Calculated properties

crystal & space group & system & functional & surface energy γ [J/m²] \\
\hline
OsAl & Pm-3m & (221) surface & r2SCAN & 2.74 \\
SmZn2 & Imma & (031) surface & r2SCAN & 1.22 \\